{"formula": "Sr2LaI7", "sg": "P2_1/m", "xc": "hybrid DFT (HSE06)", "theoretical smallest direct gap [eV]": 3.68}
{"formula": "NbVO5", "sg": "P4/n", "xc": "hybrid DFT (HSE06)", "theoretical smallest direct gap [eV]": 3.29}
{"formula": "Cs3(SeO4)F", "sg": "P-43m", "xc": "hybrid DFT (HSE06)", "theoretical smallest direct gap [eV]": 6.03}
{"formula": "MgCd2ZnPo4", "sg": "I-42m", "xc": "hybrid DFT (HSE06)", "theoretical smallest direct gap [eV]": 0.67}
{"formula": "Li2CaSiS4", "sg": "I-42m", "xc": "hybrid DFT (HSE06)", "theoretical smallest direct gap [eV]": 3.70}
{"formula": "cubic perovskite potassium trifluoromanganate", "sg": "Pm-3m", "xc": "r2SCAN+rVV10", "theoretical smallest direct gap [eV]": 3.34}
{"formula": "CuInF6", "sg": "P-31c", "xc": "DFT (r2SCAN)", "theoretical smallest direct gap [eV]": 2.12}
{"formula": "WNBr3", "sg": "Cmc21", "xc": "r2SCAN+rVV10", "theoretical smallest direct gap [eV]": 1.55}